NbCoGe [Pnma] was studied in r2SCAN, where its lattice constant a equals 6.312 Å, its lattice constant b equals 3.727 Å, its lattice constant c equals 7.099 Å, its density equals 8.928 g/cm³, its mean distance to the nearest neighbour equals 2.440 Å and its mean distance from Ge to its 9 nearest neighbours equals 2.531 Å.

Ni₃PtCo₂ [#156] was studied in PBEsol, where its lattice constant a equals 2.554 Å, its lattice constant c equals 12.17 Å, its density equals 11.81 g/cm³, its mean distance to the nearest neighbour equals 2.459 Å and its mean distance from Pt to its 12 nearest neighbours equals 2.593 Å.